First-principles data

Task: estimate the MACE-MPA-0 (machine-learned potential) result for MgBaGe (Pnma).
Answer: G<sub>VRH</sub> 18.06 GPa, Young's modulus E in the Hill approximation 45.99 GPa, highest Gamma-point phonon wavenumber of the calculated cell 214.6 1/cm, Poisson's ratio (Voigt–Reuss–Hill average) 0.273, longitudinal sound speed in the polycrystalline material 3.602 km s⁻¹ and aggregate shear-wave velocity V<sub>S</sub> 2.012 km s⁻¹

Task: estimate the r2SCAN result for the (110) surface of RuIrCuAl (P4mm) (8.1 Å film).
Answer: mean distance to the closest neighbouring atom 2.475 angstrom, extent of the slab's atomic coordinates along the surface normal 6.463 angstrom and minimum distance between any two atoms 2.413 angstrom